{"formula": "hydroxylated monoclinic ZrO2(-111) with 4.5 bridging OH nm⁻²", "case": "bis(cyclopentadienyl)dimethylhafnium adsorbed, 1.33 nm² cell, gas at 10 Pa", "xc": "transition-state theory on HSE06-D3(BJ)//r2SCAN+rVV10", "remark": "not checked against measurements; includes a rearrangement of the surface", "log10 of the equilibrium fractional coverage by the intact molecule at 250 °C, ignoring reactions": -1.7}
{"formula": "bare Cu(111)", "case": "bis(cyclopentadienyl)cobalt adsorbed on a full inhibitor layer of aniline (bound by aniline → C6H6N* + ½ H2; 5.4 per nm²), less one molecule per cell,, 1.48 nm² cell, gas at 10 Pa", "xc": "transition-state theory on r2SCAN+rVV10", "remark": "not checked against measurements; with estimated vibrations", "log10 of the equilibrium fractional coverage by the intact molecule at 250 °C, ignoring reactions": -6.1}
{"formula": "dried a-SiO2 substrate with strained Si exposed at the surface and free OH at 1.4 groups/nm²", "case": "MoCl5 adsorbed on a full inhibitor layer of butanethiol (bound by BuSH → C4H9S* + H*; 0.7 per nm²), 1.45 nm² cell, gas at 10 Pa", "xc": "transition-state theory on r2SCAN+rVV10", "remark": "not checked against measurements; one patch of a glass that a learned potential made; the slab has a lower form; with estimated vibrations", "log10 of the equilibrium fractional coverage by the intact molecule at 400 °C, ignoring reactions": -7.8}
{"formula": "clean Ru(0001)", "case": "tricarbonyl(1,3-cyclohexadiene)ruthenium adsorbed on a full inhibitor layer of (dimethylamino)trimethylsilane (bound by SiMe3(NMe2) → SiC5H14N* + ½ H2; 1.9 per nm²), 1.57 nm² cell, gas at 10 Pa", "xc": "transition-state theory on rev-vdW-DF2//r2SCAN+rVV10", "remark": "not checked against measurements; it binds more strongly between the inhibitors; with estimated vibrations", "log10 of the equilibrium fractional coverage by the intact molecule at 250 °C, ignoring reactions": -11.5}
{"formula": "bare TiN(100)", "case": "(2,4-dimethylpentadienyl)(ethylcyclopentadienyl)ruthenium adsorbed on a full inhibitor layer of butylphosphonic acid (bound by BuPO3H2 → PC4H10O3* + ½ H2; 5.6 per nm²), 1.78 nm² cell, gas at 10 Pa", "xc": "transition-state theory on optB88-vdW//r2SCAN+rVV10", "remark": "not checked against measurements; its electronic state is in doubt; with estimated vibrations", "log10 of the equilibrium fractional coverage by the intact molecule at 250 °C, ignoring reactions": -10.0}
{"formula": "amorphous Al2O3 with 7.2 OH per 100 Å² of surface", "case": "Mo(C6H6)2 adsorbed on a full inhibitor layer of aniline (bound by aniline + OH* → C6H6N* + H2O; 4.5 per nm²), less one molecule per cell,, 1.11 nm² cell, gas at 10 Pa", "xc": "transition-state theory on optB88-vdW//r2SCAN+rVV10", "remark": "not checked against measurements; a structure isn't fully relaxed; one patch of a glass that a learned potential made; the slab has a lower form; with estimated vibrations", "log10 of the equilibrium fractional coverage by the intact molecule at 250 °C, ignoring reactions": -5.4}
{"formula": "clean Mo(110)", "case": "tetrakis(dimethylamido)molybdenum adsorbed on a full inhibitor layer of acetylacetone (enol) (bound by Hacac → C5H7O2* + ½ H2; 3.3 per nm²), 1.54 nm² cell, gas at 10 Pa", "xc": "transition-state theory on r2SCAN+rVV10", "remark": "not checked against measurements; with estimated vibrations", "log10 of the equilibrium fractional coverage by the intact molecule at 250 °C, ignoring reactions": -8.6}
{"formula": "clean W(110)", "case": "HfCl4 adsorbed on a full inhibitor layer of butanoic acid (bound by nPrCOOH → C4H7O* + O* + ½ H2; 4.0 per nm²), less one molecule per cell,, 1.48 nm² cell, gas at 10 Pa", "xc": "transition-state theory on rev-vdW-DF2//r2SCAN+rVV10", "remark": "not checked against measurements; with estimated vibrations", "log10 of the equilibrium fractional coverage by the intact molecule at 250 °C, ignoring reactions": 0.0}
{"formula": "NH2/NH-terminated amorphous Si3N4 (4.3 NH2/nm², 4.3 NH/nm²)", "case": "tricarbonyl(cycloheptatriene)molybdenum adsorbed on a full inhibitor layer of acetylacetone (enol) (bound by Hacac + NH2* → C5H7O2* + NH3; 3.4 per nm²), less one molecule per cell,, 1.16 nm² cell, gas at 10 Pa", "xc": "transition-state theory on ωB97M-V//r2SCAN+rVV10", "remark": "not checked against measurements; one patch of a glass that a learned potential made; the slab has a lower form; with estimated vibrations", "log10 of the equilibrium fractional coverage by the intact molecule at 250 °C, ignoring reactions": -6.6}
{"formula": "clean Co(0001)", "case": "MoO2Cl2 adsorbed on a full inhibitor layer of 3-hexyne (bound by hexyne → C6H9* + ½ H2; 3.4 per nm²), less one molecule per cell,, 1.47 nm² cell, gas at 10 Pa", "xc": "transition-state theory on rev-vdW-DF2//r2SCAN+rVV10", "remark": "not checked against measurements; the reference layer relaxed to a lower form; with estimated vibrations", "log10 of the equilibrium fractional coverage by the intact molecule at 400 °C, ignoring reactions": 0.0}
{"formula": "amorphous HfO2 with 6.7 OH per nm²", "case": "HfCl4 adsorbed on a full inhibitor layer of acetic acid (bound by AcOH + OH* → C2H3O2* + H2O; 6.7 per nm²), less one molecule per cell,, 1.19 nm² cell, gas at 10 Pa", "xc": "transition-state theory on rev-vdW-DF2//r2SCAN+rVV10", "remark": "not checked against measurements; one patch of a glass that a learned potential made; with estimated vibrations", "log10 of the equilibrium fractional coverage by the intact molecule at 250 °C, ignoring reactions": -0.9}